Simulation summary

* ScS (P6$_{3}$/mmc, No. 194): PBEsol ρ 3.71 g/cm³, D(E$_{F}$) 0.43 per eV per atom; vs lab value: ScS (Fm-3m): density 3.66 g/cm³ (x-ray)
* NbFe2B4 (Immm): r²SCAN average volume per atom 8.7 A^3/atom
* La$_{3}$GaO$_{6}$ (Cmc2$_{1}$, No. 36): DD-r2SCANH with spin-orbit coupling minimum direct energy gap less the fundamental gap with the dielectric-dependent hybrid DD-r²SCANH 0.13 eV
* Na$_{3}$CrO$_{3}$F$_{3}$ (P1, No. 1): HSE06 calculated smallest direct gap 3.94 eV